Sn₃SSeTe (space group P3m1, no. 156) by PBEsol → energy of formation -0.39 eV per atom
hexagonal Laves phase ScRu₂ by AM05 → energy of formation -0.34 eV per atom
Ge3Si (space group P63mc) by revPBE (remark: doubtful: it includes the strain energy of another functional's geometry) → energy of formation 0.03 eV per atom
MnNbBi₂ (space group P3̄m1, no. 164) by PBE → energy of formation 0.30 eV per atom
PtTi₃Si₄ (space group Amm2, no. 38) by PBEsol → energy of formation -0.61 eV per atom
Mo2PtCo (space group P3m1) by r2SCAN → energy of formation 0.13 eV per atom
Pb₂SSe (space group P4/nmm, no. 129) by rVV10 → energy of formation -0.63 eV per atom
Na₂CaNI (space group P4/mmm, no. 123) by PET-OMat-S (machine-learned potential) → energy of formation -0.65 eV per atom